Formula & Symmetry & Method & Result \\
\hline
CoV5 & Cmmm & r²SCAN & resistivity–mean free path product along the worst axis 12.5 ×10⁻¹⁶ Ω m²; transport spin polarization -11 % \\
Pt3Te2 & C2/c & r²SCAN & resistivity–mean free path product along the worst axis 25.0 ×10⁻¹⁶ Ω m² \\
InZn5Pd6 & Cmmm & r²SCAN & resistivity–mean free path product along the worst axis 15.1 ×10⁻¹⁶ Ω m² \\
BiSn3Ir4Sr2 & P-4m2 & r²SCAN & resistivity–mean free path product along the worst axis 53.7 ×10⁻¹⁶ Ω m² \\
Mn4VHf & R3m & r²SCAN & resistivity–mean free path product along the worst axis 15.1 ×10⁻¹⁶ Ω m²; transport spin polarization 31 % \\
CaPd2Au & P4/mmm & r²SCAN & resistivity–mean free path product along the worst axis 15.8 ×10⁻¹⁶ Ω m² \\
Y3HfZr2N6 & C2/m & r²SCAN & resistivity–mean free path product along the worst axis 13.3 ×10⁻¹⁶ Ω m² \\
InCo3Ge2 & P6/mmm & r²SCAN & resistivity–mean free path product along the worst axis 31.4 ×10⁻¹⁶ Ω m² \\
Bi2Th & P4/nmm & r2SCAN+rVV10 & resistivity–mean free path product along the worst axis 44.1 ×10⁻¹⁶ Ω m² \\
IrRh3Nb12 & Pmmm & r²SCAN & resistivity–mean free path product along the worst axis 15.9 ×10⁻¹⁶ Ω m² \\
Al2Ni4Sr3 & C2/m & r²SCAN & resistivity–mean free path product along the worst axis 49.8 ×10⁻¹⁶ Ω m² \\
Au3Lu & Pmmn & r²SCAN & resistivity–mean free path product along the worst axis 18.2 ×10⁻¹⁶ Ω m² \\
Ru3Nb2Zr & P4/mmm & r²SCAN & resistivity–mean free path product along the worst axis 12.3 ×10⁻¹⁶ Ω m²; transport spin polarization 6 % \\
WNiRh6 & C2/m & r²SCAN & resistivity–mean free path product along the worst axis 8.84 ×10⁻¹⁶ Ω m²; transport spin polarization -16 % \\
InMgCa & I4/mmm & r²SCAN & resistivity–mean free path product along the worst axis 21.7 ×10⁻¹⁶ Ω m² \\
Ni3RhS6 & R3 & r²SCAN & resistivity–mean free path product along the worst axis 67.0 ×10⁻¹⁶ Ω m²; transport spin polarization 96 % \\
SnMg2Sc & P4/mmm & r²SCAN & resistivity–mean free path product along the worst axis 18.0 ×10⁻¹⁶ Ω m² \\
Ga7Sr2Ge & P-4m2 & r²SCAN & resistivity–mean free path product along the worst axis 87.2 ×10⁻¹⁶ Ω m² \\
Y3Al2Sn2 & Immm & r²SCAN & resistivity–mean free path product along the worst axis 28.5 ×10⁻¹⁶ Ω m² \\
ZnCuPt2La & I-4m2 & r²SCAN & resistivity–mean free path product along the worst axis 18.5 ×10⁻¹⁶ Ω m² \\
Au6Hf2Mg & C2/m & r²SCAN & resistivity–mean free path product along the worst axis 28.0 ×10⁻¹⁶ Ω m² \\
Mg2TiTaN4 & P2/m & r²SCAN & resistivity–mean free path product along the worst axis 28.5 ×10⁻¹⁶ Ω m² \\
GaPd2Y & P63/mmc & r²SCAN & resistivity–mean free path product along the worst axis 16.1 ×10⁻¹⁶ Ω m² \\
Bi4HfYCa2 & P2/m & r2SCAN+rVV10 & resistivity–mean free path product along the worst axis 70.3 ×10⁻¹⁶ Ω m² \\
RhSn3 & Cmce & r²SCAN & resistivity–mean free path product along the worst axis 46.7 ×10⁻¹⁶ Ω m² \\
Mn2RhPd9 & P4/mmm & r²SCAN & resistivity–mean free path product along the worst axis 14.8 ×10⁻¹⁶ Ω m²; transport spin polarization 45 % \\
C40 TaSi2 & P6222 & r²SCAN & resistivity–mean free path product along the worst axis 20.3 ×10⁻¹⁶ Ω m² \\
Ga4ZnSr2Ge3 & P-4m2 & r²SCAN & resistivity–mean free path product along the worst axis 191 ×10⁻¹⁶ Ω m² \\
NiAuZn2 & P4/mmm & r²SCAN & resistivity–mean free path product along the worst axis 8.07 ×10⁻¹⁶ Ω m² \\
La3Ca3Ge4 & Amm2 & r²SCAN & resistivity–mean free path product along the worst axis 141 ×10⁻¹⁶ Ω m² \\
InZn3Hf2 & Fmmm & r²SCAN & resistivity–mean free path product along the worst axis 19.7 ×10⁻¹⁶ Ω m² \\
Ba2ZnSi3 & Fmmm & r²SCAN & resistivity–mean free path product along the worst axis 77.7 ×10⁻¹⁶ Ω m² \\